Computed values

- 3R-CuO2Y, n-type conduction: r²SCAN + spin-orbit coupling highest power factor over relaxation time (300 K) 12 ×10¹⁰ W/(m K² s), highest power factor over relaxation time (600 K) 37 ×10¹⁰ W/(m K² s), highest power factor over relaxation time (900 K) 66 ×10¹⁰ W/(m K² s)
- MnSn2(BO3)2 (C2/m), at 300 K: r²SCAN+U+rVV10 lattice thermal conductivity within one 100 nm grain (a) 3.1 W/(m K), lattice thermal conductivity within one 100 nm grain (b) 3.2 W/(m K), lattice thermal conductivity within one 100 nm grain (c) 1.1 W/(m K)
- CLu3Tl (Pm-3m), n-type conduction: r²SCAN + spin-orbit coupling (remark: The undoped crystal's own electrons and holes change the coefficient by 10 μV/K or more up to 10²⁰ per cm³ at 300 K, up to 10²⁰ at 600 K and up to 10²¹ at 900 K, and the second set's often at heavier doping and lower temperature too. Those values hang on the overlap, and on giving electrons and holes the same relaxation time. r2SCAN can close a real gap. HSE06 gives these bands no gap) Seebeck coefficient at 600 K (doping 1e+18 per cm³) -51 μV/K, Seebeck coefficient at 600 K (doping 1e+19 per cm³) -55 μV/K, Seebeck coefficient at 600 K (doping 1e+20 per cm³) -75 μV/K, Seebeck coefficient at 600 K (doping 1e+21 per cm³) -57 μV/K
- SnVO4 (I41md), at 300 K: r²SCAN+U lattice thermal conductivity (a) 5.0 W/(m K), lattice thermal conductivity (b) 5.0 W/(m K), lattice thermal conductivity (c) 5.0 W/(m K)
- Ga4MnS8Zn (C2): r²SCAN and HSE06 elastic constant (C11) 87.4 GPa, elastic constant (C12) 38.8 GPa, elastic constant (C13) 13.4 GPa, elastic constant (C22) 74.9 GPa, elastic constant (C23) 38.9 GPa, elastic constant (C33) 87.5 GPa
- CsP7 (Pbcm), at 600 K: r²SCAN+rVV10 lattice thermal conductivity within one 100 nm grain (a) 0.30 W/(m K), lattice thermal conductivity within one 100 nm grain (b) 0.29 W/(m K), lattice thermal conductivity within one 100 nm grain (c) 1.1 W/(m K)
- La3AgSiSe7 (P63), at 600 K: r²SCAN frequency below which heat is carried in 100 nm grains (50%) 38 cm-1, frequency below which heat is carried in 100 nm grains (90%) 84 cm-1
- Ga2O6SiSr (C2/c): r²SCAN (remark: has imaginary modes) electronic permittivity 2.97, refractive index 1.72, birefringence 0.086, reflectance below the gap 0.071, electronic polarisability 12.9 Å³ per formula unit, highest polar longitudinal frequency 1106 cm-1
- CIPS (CuInP2S6): r²SCAN+rVV10 and r²SCAN (remark: signs depend on the cell's orientation) piezoelectric stress coefficient (e11) 0.15 C/m², piezoelectric stress coefficient (e12) -0.13 C/m², piezoelectric stress coefficient (e13) 0.04 C/m², piezoelectric stress coefficient (e15) 0.06 C/m², piezoelectric stress coefficient (e24) 0.05 C/m², piezoelectric stress coefficient (e26) -0.15 C/m²
- N2WZn (P6_3mc): r²SCAN mean phonon frequency 395 cm-1, Debye temperature of the mean phonon frequency 757 K, widest phonon gap 172 cm-1, zero point energy 73.4 meV/atom, isochoric specific heat at 298 K 0.261 J/(g K)
- La3NTe3 (C2/m): HSE electronic permittivity 7.79, refractive index 2.79, birefringence 0.116, reflectance below the gap 0.223, electronic polarisability 36.5 Å³ per formula unit
- BiSe3Y (R3m), at T = 300 K: r²SCAN+rVV10 median speed (heat carriers along the worst direction) 1.4 km/s, median lifetime (heat carriers along the worst direction) 120 ps